First-principles data

Ca2Ni3CuGa4 in #115, neutral Cu-on-Ga antisite (Cu_Ga) (site 3 of 3), 30-atom host supercell, chemical potentials taken from the elemental phases
functional: PET-OMat-S (machine-learned potential)
formation energy E_f: 0.98 eV

Mg2BiPO6 in #63, As on the P site (As_P), site fraction 1/4
functional: DFT (PBEsol)
computed widest band gap in the vicinity of the Fermi level: 3.632 eV
computed ε(lowest unoccupied) − ε(highest occupied): 3.632 eV

Nb2WS4Se2, 2D slab
functional: DFT (PBEsol)
average DOS within approximately ±0.4 eV of the Fermi level: 0.611 states/eV per atom

Mn2Pt9Sn in #123, neutral Sn-on-Mn antisite (Sn_Mn), 24-atom host supercell, chemical potentials taken from the elemental phases
functional: MACE-MPA-0 (machine-learned potential)
formation energy E_f: 0.12 eV

rock-salt SnSe in Fm-3m
functional: DFT (PBEsol)
lattice parameter a: 5.945 angstrom
D_calc: 6.248 g/cm^3
nearest-neighbor distance averaged over all atoms: 2.973 angstrom
shortest interatomic contact: 2.973 angstrom
measured: a = 6.02 Å (cF8); SnSe (orthorhombic, Pnma): density 6.18 g/cm³

Eu2PBr in #166, (11-20) facet, 4.2 Å thick film
functional: r2SCAN meta-GGA
magnetization M: 3.50 μ_B/atom

orthorhombic KNbO3, Hf on the K site (Hf_K), 25% Hf substitution
functional: HSE06 hybrid DFT
remark: doubtful: a hybrid seldom loses a moment, so this one has probably kept a false state from its start
computed widest band gap in the vicinity of the Fermi level: 3.307 eV
computed ε(lowest unoccupied) − ε(highest occupied): 0.000 eV
net μ_spin per cell: 0.000 Bohr magnetons
maximum spin magnetic moment on a single atom: 0.307 Bohr magnetons

Pt5Ag3 in #65, neutral Pt-on-Ag antisite (Pt_Ag) (next to 4 Ag and 8 Pt), 32-atom supercell, Pt-rich conditions
functional: HSE06 hybrid DFT
remark: doubtful: it includes the strain energy of another functional's geometry
formation energy E_f: 0.01 eV

LiBa2RuO6 in Fm-3m, (110) surface, 8.5 Å film
functional: r2SCAN meta-GGA
work function: 5.10 eV

SrMg2H6 in #162, (11-20) facet, 10.2 Å thick film
functional: PET-OMat-S+D3(BJ) (machine-learned potential)
remark: doubtful: the cells may differ in a second way, such as a distortion that only some of them made, so their differences needn't come from the stated change
specific surface energy: 0.60 J/m^2

Ti3MoCo2Si3 in Amm2, (010) surface, 21.5 Å film
functional: r2SCAN meta-GGA
nearest-neighbor distance averaged over all atoms: 2.406 angstrom
height difference between the highest and lowest nuclei in the film: 20.25 angstrom
shortest interatomic contact: 2.242 angstrom

V3Al in #123, (110) facet, 10.8 Å thick film
functional: DFT-LDA
remark: doubtful: it includes the strain energy of another functional's geometry
specific surface energy: 2.58 J/m^2

BiSb5Se2Te7 in P3m1, neutral Sb vacancy (site 5 of 5), 45-atom cell, from the pure elements
functional: PET-MAD-S 1.6+D3(BJ) (machine-learned potential)
formation energy E_f: 1.59 eV

Sb2STe2 in #6, 2D slab, 2 layers thick
functional: DFT-LDA
electron effective mass m*: 0.14 mₑ

CrIrAl2 in #225
functional: DFT-LDA
magnetization M: 0.68 μ_B/atom

Y4Co2Pd in #12
functional: r2SCAN-L
average DOS within approximately ±0.4 eV of the Fermi level: 0.608 states/eV per atom

FeNiSe4 in #12, 2D slab, 2 layers thick
functional: PBEsol+DMFT
max. long-lived d moment (PM state): 1.310 Bohr magnetons
largest instantaneous d-electron local moment: 2.016 Bohr magnetons
quasiparticle mass enhancement 1/Z: 2.414

Ga5As3Se3 in #25
functional: r2SCAN meta-GGA
B0: 51 GPa

CoNi4Cu in #123, (101) facet, 4.8 Å thick film
functional: HSE06 hybrid DFT
remark: doubtful: the cells may be in different spin or electronic states, so their differences needn't come from the stated change
magnetization M: 0.97 μ_B/atom

CoAlSi in #216, neutral Al-on-Si antisite (Al_Si), supercell of 24 atoms
functional: r2SCAN meta-GGA
average DOS within approximately ±0.4 eV of the Fermi level: 0.620 states/eV per atom

Cs2As2P in #69
functional: HSE06 hybrid DFT
V/N: 39.8 Å^3/atom

KZnSb in #187, (11-20) facet, 4.5 Å thick film
functional: DFT-LDA
computed Eg (direct): 0.816 eV

ScZr12Zn3 in #123, Hf on the Zr site (Hf_Zr) (site 3 of 5), site fraction 1/24
functional: DFT (PBEsol)
average DOS within approximately ±0.4 eV of the Fermi level: 1.026 states/eV per atom

Sn6Ge2Te3Se5 in I4/mmm
functional: r2SCAN+SOC
remark: doubtful: it includes the strain energy of another functional's geometry
energy relative to the composition-weighted average of Sn3GeTe4 and Sn3GeSe4 in their P4/mmm forms: 13.43 meV/atom

In4Sb3Se in #121, neutral In-on-Se antisite (In_Se), 32-atom host supercell, chemical potentials taken from the elemental phases
functional: HSE06 hybrid DFT
remark: doubtful: it includes the strain energy of another functional's geometry
formation energy E_f: 0.10 eV

cryolite-type Na3VF6, Mg on the vanadium site (Mg_V), site fraction 1/4
functional: r2SCAN meta-GGA
lattice parameter a: 5.453 angstrom
cell length b: 5.711 angstrom
lattice constant c: 9.558 angstrom
mean distance between the dopant and its 6 nearest neighbours: 1.979 angstrom
lattice volume change on a per-atom basis: -0.256 %

MgRh4Zn3 in #166, (11-20) facet, 6.4 Å thick film
functional: N12
work function: 4.38 eV

BaLaPd2P2 in #164
functional: MACE-MPA-0 (machine-learned potential)
stiffness matrix element C44: 27.29 GPa
Poisson's ratio νH in the Hill approximation: 0.333
polycrystalline longitudinal sound velocity: 4.201 km/s
transverse sound velocity vt of the polycrystalline aggregate: 2.104 km/s
Debye temperature ΘD from the average sound velocity: 247.4 K

MoVSe4 in Pm, sheet, 1 layer
functional: DFT-LDA
average DOS within approximately ±0.2 eV of the Fermi level: 0.663 states/eV per atom

TiSnSSe3 in Cm
functional: r2SCAN meta-GGA
remark: doubtful
average DOS within approximately ±0.4 eV of the Fermi level: 0.254 states/eV per atom

ZnCr2GeO6 in #146, Sn on the Ge site (Sn_Ge), site fraction 1/4
functional: HSE12s
computed widest band gap in the vicinity of the Fermi level: 5.207 eV
computed ε(lowest unoccupied) − ε(highest occupied): 5.207 eV
net μ_spin per cell: 24 Bohr magnetons
maximum spin magnetic moment on a single atom: 2.660 Bohr magnetons

HfZr7Au8In4 in #38
functional: MACE-MPA-0 (machine-learned potential)
transverse sound velocity vt of the polycrystalline aggregate: 1.884 km/s
Debye temperature ΘD from the average sound velocity: 229.3 K